Relaxed structures from a DFT study of the reaction Ni(dmap)2* → Ni(CH3N(CH3)CH2C(CH3)O)(dmap)* + H* on Ni/Si-terminated NiSi(111) precovered with 3.9 CH3 per nm²

They can include metastable forms and reference structures, such as a clean host or a free molecule. Learned potentials proposed many of the starting structures, and made any amorphous part.

A slab (C6H18Ni56Si64), relaxed in rev-vdW-DF2 with the first 68 atoms held:
144
Lattice="12.7812 0 0 -2.3901 12.0786 0 0 0 27.5" pbc="T T F"
Si 12.391 1.375 6
Si 5.402 4.395 6
Si 11.195 7.415 6
Si 4.207 10.434 6
Ni 7.761 0.351 6.214
Ni 0.773 3.371 6.214
Ni 6.566 6.391 6.214
Ni -0.422 9.41 6.214
Si 2.795 2.331 6.349
Si 8.588 5.351 6.349
Si 1.6 8.37 6.349
Si 7.393 11.39 6.349
Si 8.068 2.721 6.425
Si 1.08 5.741 6.425
Si 6.873 8.76 6.425
Si -0.115 11.78 6.425
Ni 10.09 1.681 6.56
Ni 3.102 4.701 6.56
Ni 8.895 7.721 6.56
Ni 1.907 10.74 6.56
Si 5.46 0.657 6.774
Si 11.253 3.677 6.774
Si 4.265 6.697 6.774
Si 10.058 9.716 6.774
Ni 4.741 2.824 7.511
Ni 10.534 5.844 7.511
Ni 3.546 8.863 7.511
Ni 9.339 11.883 7.511
Ni 1.213 1.257 7.78
Ni 7.007 4.277 7.78
Ni 0.018 7.296 7.78
Ni 5.811 10.316 7.78
Si 7.483 0.404 8.517
Si 0.494 3.424 8.517
Si 6.288 6.443 8.517
Si -0.701 9.463 8.517
Ni 8.646 2.4 8.731
Ni 1.658 5.42 8.731
Ni 7.451 8.439 8.731
Ni 0.463 11.459 8.731
Si 10.668 1.36 8.866
Si 3.16 1.75 8.942
Si 3.68 4.379 8.866
Si 8.953 4.77 8.942
Si 9.473 7.399 8.866
Si 1.965 7.789 8.942
Si 2.485 10.419 8.866
Si 7.758 10.809 8.942
Ni 5.182 0.71 9.077
Ni 10.975 3.73 9.077
Ni 3.987 6.749 9.077
Ni 9.78 9.769 9.077
Si 6.345 2.706 9.291
Si -0.643 5.725 9.291
Si 5.15 8.745 9.291
Si -1.838 11.765 9.291
Ni -0.167 1.853 10.028
Ni 5.627 4.873 10.028
Ni -1.362 7.892 10.028
Ni 4.432 10.912 10.028
Ni 9.087 0.286 10.296
Ni 2.099 3.305 10.296
Ni 7.892 6.325 10.296
Ni 0.903 9.345 10.296
Si 8.368 2.453 11.033
Si 1.38 5.472 11.033
Si 7.173 8.492 11.033
Si 0.185 11.512 11.033
Ni 9.545 4.459 11.194
Ni 2.532 7.46 11.218
Ni 3.749 1.462 11.269
Ni 8.316 10.506 11.261
Si 5.774 0.381 11.429
Si 11.012 0.807 11.442
Si 4.048 3.822 11.396
Si 4.56 6.419 11.442
Si 10.338 9.43 11.411
Si 11.547 3.392 11.455
Ni -0.933 5.753 11.537
Si 9.834 6.822 11.473
Ni 4.854 8.774 11.543
Si 2.834 9.831 11.491
Ni 6.104 2.762 11.626
Ni -2.13 11.804 11.564
Si 1.447 1.719 11.747
Si 7.265 4.747 11.753
Si 0.24 7.767 11.801
Si 6.011 10.793 11.765
Ni -0.493 9.956 12.54
Ni 7.69 0.93 12.655
Ni 0.645 3.909 12.722
Ni 6.443 6.926 12.728
Ni 2.959 5.351 12.831
Ni 8.736 8.381 12.838
Ni 1.745 11.397 12.837
Ni 9.944 2.36 12.867
Si 9.279 4.47 13.543
Ni 11.501 0.418 13.616
Si 3.356 1.359 13.638
Ni 4.471 3.417 13.559
Si 2.243 7.421 13.605
Si 7.946 10.436 13.63
Ni 10.382 6.534 13.681
Ni 3.361 9.523 13.723
Si -0.328 5.616 13.817
Si 5.397 8.562 13.842
Ni 1.032 1.55 13.896
Ni 6.861 4.579 13.893
Ni 5.634 10.766 13.934
Si -1.766 11.382 13.935
Ni -0.107 7.81 14.014
Si 10.675 8.903 13.998
Si 3.666 11.905 14.006
Si 6.317 2.264 14.091
Si 4.836 5.712 14.146
Si 11.83 2.713 14.17
Si 9.341 0.612 14.319
Si 2.312 3.579 14.3
Si 8.133 6.614 14.3
Si 1.154 9.653 14.252
C 6.943 3.114 15.726
H 6.995 4.247 15.734
C 11.552 3.247 15.999
C 4.608 6.133 16.009
H 7.924 2.77 16.066
C 9.174 0.639 16.22
H 10.511 3.562 16.162
C 2.148 3.805 16.181
H 3.587 6.479 16.22
C 8.069 6.996 16.166
H -0.579 4.079 16.299
H 5.308 6.913 16.337
H 7.516 7.935 16.326
H 1.735 4.794 16.431
H 8.128 0.494 16.533
H 6.17 2.896 16.482
H 9.096 7.134 16.535
H 11.773 2.384 16.647
H 1.497 3.031 16.612
H 3.14 3.711 16.645
H 4.801 5.228 16.607
H 7.377 11.878 16.612
H 9.561 1.563 16.67
H 7.591 6.202 16.757
